amorphous Al₂O₃ with 7.2×10¹⁴ OH/cm², H2 adsorbed on a full inhibitor layer of HCOOH (bound by HCOOH + OH* → CHO2* + H2O; 4.5 per nm²), 1.11 nm² cell / optB88-vdW//r²SCAN+rVV10 (remark: r2SCAN+rVV10 missed its lab check on layers' densities and losses; one patch of a glass that a learned potential made; the slab has a lower form) / energy of molecular adsorption, with negative values meaning bound -0.12 eV
methylated amorphous SiO₂ with 2.8 × 10¹⁴ Si-CH₃/cm² and 1.4 × 10¹⁴ OH/cm² (SiOCH model), TiBr4 adsorbed, 1.45 nm² cell / rev-vdW-DF2//r²SCAN+rVV10 (remark: not checked against measurements; one patch of a glass that a learned potential made; the slab may have a lower form) / energy of molecular adsorption, with negative values meaning bound -0.42 eV
a-Si₃N₄ with 4.3 NH₂/nm² and 4.3 NH/nm², bis(ethylcyclopentadienyl)ruthenium adsorbed on a full inhibitor layer of HCOOH (bound by HCOOH + NH2* → CHO2* + NH3; 4.3 per nm²), less one molecule per cell,, 1.16 nm² cell / rev-vdW-DF2//r²SCAN+rVV10 (remark: not checked against measurements; crowded by its periodic images; one patch of a glass that a learned potential made; the slab has a lower form) / energy of molecular adsorption, with negative values meaning bound -0.93 eV
bare (111) face of copper, bis(cyclopentadienyl)cobalt adsorbed on a full inhibitor layer of butanethiol (bound by BuSH → C4H9S* + ½ H2; 6.1 per nm²), less one molecule per cell,, 1.48 nm² cell / r²SCAN+rVV10 (remark: not checked against measurements) / energy of molecular adsorption, with negative values meaning bound -0.62 eV
clean TiN (100) facet, MoCl5 adsorbed on a full inhibitor layer of butanal (bound by butanal → C4H7O* + ½ H2; 5.6 per nm²), less one molecule per cell,, 1.78 nm² cell / optB88-vdW//r²SCAN+rVV10 (remark: not checked against measurements; its electronic state is in doubt; the adsorbed precursor is ionized, so this holds only at about one per cell) / energy of molecular adsorption, with negative values meaning bound -1.67 eV
bare (0001) face of ruthenium, RuO4 adsorbed on a full inhibitor layer of CF3COOH (bound by CF3COOH → C2O2F3* + ½ H2; 6.3 per nm²), less one molecule per cell,, 1.57 nm² cell / r²SCAN+rVV10 (remark: not checked against measurements; it binds more strongly between the inhibitors) / energy of molecular adsorption, with negative values meaning bound -0.32 eV
amorphous HfO₂ with 6.7×10¹⁴ OH/cm², pyridine adsorbed, 1.19 nm² cell / ωB97M-V//r²SCAN+rVV10 (remark: not checked against measurements; one patch of a glass that a learned potential made) / energy of molecular adsorption, with negative values meaning bound -1.47 eV
bare (110) face of tungsten, tetrakis(dimethylamido)zirconium adsorbed on a full inhibitor layer of (dimethylamino)trimethylsilane (bound by SiMe3(NMe2) → SiC5H14N* + ½ H2; 2.0 per nm²), 1.48 nm² cell / rev-vdW-DF2//r²SCAN+rVV10 (remark: not checked against measurements) / energy of molecular adsorption, with negative values meaning bound -0.58 eV